AgCu<sub>9</sub> in Pmmm
functional: r²SCAN+rVV10
N(E) within ~0.2 eV of E<sub>F</sub>: 0.277 states/eV per atom

Y5CS5 in C2/m, (100) surface, 5.7 Å film
functional: r²SCAN+rVV10
N(E) within ~0.2 eV of E<sub>F</sub>: 0.294 states/eV per atom

Sr<sub>4</sub>RhPt in C2/c, (001) surface, d<sub>slab</sub> = 8.3 Å
functional: WC
N(E) within ~0.2 eV of E<sub>F</sub>: 0.529 states/eV per atom

La<sub>2</sub>InGa in P4/mmm, (110) surface, d<sub>slab</sub> = 10.7 Å
functional: HISS+SOC
N(E) within ~0.2 eV of E<sub>F</sub>: 0.583 states/eV per atom

TiV<sub>2</sub>N in P4/nmm
functional: PBEsol
N(E) within ~0.2 eV of E<sub>F</sub>: 0.761 states/eV per atom
modulus of rigidity (Hill average): 88.05 GPa
E<sub>Hill</sub>: 234.2 GPa
elastic tensor component C<sub>11</sub>: 365.4 GPa
elastic tensor component C<sub>12</sub>: 178.7 GPa
elastic tensor component C<sub>13</sub>: 148.9 GPa

MnCoPtAl in F-43m, (110) surface, d<sub>slab</sub> = 4.2 Å
functional: GAM
N(E) within ~0.2 eV of E<sub>F</sub>: 1.107 states/eV per atom
maximum local spin moment: 4.025 μB

CrRh in P4/mmm, (110) surface, d<sub>slab</sub> = 9.2 Å
functional: r²SCAN+rVV10
N(E) within ~0.2 eV of E<sub>F</sub>: 1.120 states/eV per atom
near-E<sub>F</sub> spin polarization: 58.76 %
maximum local spin moment: 3.709 μB

Zr<sub>2</sub>Co<sub>2</sub>Sn in P4/mbm, (100) surface, d<sub>slab</sub> = 3.5 Å
functional: r2SCAN
N(E) within ~0.2 eV of E<sub>F</sub>: 0.893 states/eV per atom

La<sub>3</sub>GeS<sub>2</sub> in P-3m1, (11-20) surface, d<sub>slab</sub> = 10.6 Å
functional: r²SCAN+SOC
N(E) within ~0.2 eV of E<sub>F</sub>: 0.365 states/eV per atom

V<sub>6</sub>Mo<sub>2</sub>Mn in C2/m
functional: MS1
N(E) within ~0.2 eV of E<sub>F</sub>: 0.994 states/eV per atom

Ti<sub>3</sub>Sb in I4/mcm, (101) surface, d<sub>slab</sub> = 9.3 Å
functional: HSE06
N(E) within ~0.2 eV of E<sub>F</sub>: 0.558 states/eV per atom

Ti<sub>2</sub>ZnSn in I4/mmm, (100) surface, d<sub>slab</sub> = 6.0 Å
functional: r2SCAN
N(E) within ~0.2 eV of E<sub>F</sub>: 0.885 states/eV per atom

CoPt<sub>3</sub>Ni<sub>3</sub> in R3m, (11-20) surface, d<sub>slab</sub> = 6.6 Å
functional: GAM
N(E) within ~0.2 eV of E<sub>F</sub>: 1.479 states/eV per atom
near-E<sub>F</sub> spin polarization: -68.36 %
maximum local spin moment: 2.090 μB

Y<sub>4</sub>RhNi in C2/c, (001) surface, d<sub>slab</sub> = 10.1 Å
functional: r2SCAN
N(E) within ~0.2 eV of E<sub>F</sub>: 0.875 states/eV per atom

TaMoSi in Pnma, (001) surface, d<sub>slab</sub> = 8.0 Å
functional: vdW-DF2
N(E) within ~0.2 eV of E<sub>F</sub>: 0.805 states/eV per atom

Fe<sub>2</sub>PtNi in I4/mmm, (100) surface, d<sub>slab</sub> = 7.3 Å
functional: LDA
N(E) within ~0.2 eV of E<sub>F</sub>: 1.169 states/eV per atom
near-E<sub>F</sub> spin polarization: -58.32 %
maximum local spin moment: 2.952 μB

Sc3Zn2Ga in P-3m1
functional: r2SCAN
N(E) within ~0.2 eV of E<sub>F</sub>: 0.673 states/eV per atom

Ca<sub>2</sub>Al<sub>3</sub> in Fdd2
functional: r²SCAN+D4
N(E) within ~0.2 eV of E<sub>F</sub>: 0.458 states/eV per atom

Mn<sub>2</sub>Fe in C2/m
functional: BEEF-vdW
N(E) within ~0.2 eV of E<sub>F</sub>: 1.177 states/eV per atom

Ti<sub>3</sub>VC<sub>2</sub>N<sub>2</sub> in Cm, (010) surface, d<sub>slab</sub> = 4.5 Å
functional: HSE06
N(E) within ~0.2 eV of E<sub>F</sub>: 0.283 states/eV per atom

Mn<sub>3</sub>Co<sub>2</sub>, (001)-cut slab, ~9 Å slab cut parallel to {11-21} of the hexagonal parent structure, with Ir occupying the outermost Co sites
functional: BEEF-vdW
remark: doubtful
N(E) within ~0.2 eV of E<sub>F</sub>: 1.247 states/eV per atom
near-E<sub>F</sub> spin polarization: 2.87 %
maximum local spin moment: 3.213 μB

V<sub>7</sub>Ru in I4/mmm, (100) surface, d<sub>slab</sub> = 8.4 Å
functional: r²SCAN+SOC
N(E) within ~0.2 eV of E<sub>F</sub>: 1.088 states/eV per atom

orthorhombic SrCuO<sub>2</sub>, (100) surface, d<sub>slab</sub> = 3.6 Å
functional: HISS
N(E) within ~0.2 eV of E<sub>F</sub>: 0.235 states/eV per atom

Pd5Al2 in C2/c, (001) surface, 10.7 Å film
functional: PBEsol
N(E) within ~0.2 eV of E<sub>F</sub>: 0.432 states/eV per atom